First-principles data

[RPBE//r2SCAN+rVV10] clean vicinal Si(001)-2×1 with rebonded SB steps, reaction Ge2H6(g) → Ge2H5* + H* (dissociative adsorption) at the two atoms of the upper terrace's last dimer (bare Si and bare Si), 4.73 nm² simulation cell (remark: not checked against measurements; the steps were kept buckled, though a level form with spins is lower in some methods): adsorption energy before reaction (negative if bound) = 0.05 eV, reaction energy (from the separated reactants to the product) = -1.71 eV
[r2SCAN] monoclinic hafnium dioxide, Li-La pair (Li_i–La_Hf), defect charge of 0 (remark: such values missed their lab check): initial-state O 1s binding-energy shift from the perfect crystal (one atom 3.1 Å from the defect's centre) = 0.24 eV, initial-state O 1s binding-energy shift from the perfect crystal (one atom 3.3 Å from the defect's centre, the lower in value of 2 sorts there) = -0.26 eV, initial-state O 1s binding-energy shift from the perfect crystal (one atom 3.3 Å from the defect's centre, the higher in value of 2 sorts there) = 0.27 eV, initial-state O 1s binding-energy shift from the perfect crystal (one atom 3.5 Å from the defect's centre) = 0.18 eV, initial-state O 1s binding-energy shift from the perfect crystal (one atom 3.6 Å from the defect's centre) = -0.40 eV, initial-state O 1s binding-energy shift from the perfect crystal (one atom 3.8 Å from the defect's centre) = -0.28 eV
[HSE06 on r2SCAN geometries] amorphous Ga2O3, O atom (bonded to 3 Ga; 3.27 Å from the defect) at interstitial H (charge -1; as a hydroxyl; nearest metals Ga at 2.5 Å, Ga at 2.5 Å, Ga at 2.7 Å, Ga at 3.2 Å and Ga at 3.2 Å) (remark: such values missed their lab check; a learned potential made the glass; metals trap two of the electrons): quadrupole coupling C_Q of ¹⁷O = 6.17 MHz
[r2SCAN] amorphous In-Ga oxide (In:Ga = 1:5), O atom (bonded to 1 In and 2 Ga; 3.26 Å from the defect) at an O vacancy holding one H (charge +1; as H on metal; the missing O was bonded to 3 Ga; nearest metals Ga at 1.8 Å, Ga at 2.0 Å, Ga at 2.1 Å, Ga at 3.1 Å and Ga at 3.6 Å) (remark: not checked against measurements; a learned potential made the glass; without the cell's charged background, about 0.2 eV higher per unit of positive charge; with the core hole its sign may differ): initial-state O 1s binding-energy shift (relative to its element's mean in the defect-free film) = 0.04 eV, initial-state O 1s binding-energy shift (relative to the same atom without the defect) = -0.03 eV